Calculated properties

compound & symmetry & case & method & remark & result \\
\hline
Al$_{2}$AsSb & Pmc2$_{1}$ & - & r2SCAN meta-GGA & - & formation energy -0.4 eV per atom \\
Rh5PtAl6 & C2/m & Ga substituting for Al (next to 6 Al, 1 Pt and 7 Rh), 1 in 18 & r2SCAN meta-GGA & - & substitution energy 0.9 eV \\
Ag$_{2}$Ca & Imma & neutral vacant Ag site, 24-atom cell, Ag-rich & optB88-vdW & doubtful: it includes the strain energy of another functional's geometry & formation energy 0.7 eV \\
TiAu2 & I4/mmm & - & r2SCAN+D3(BJ)-ATM & - & theoretical band gap 0.0 eV \\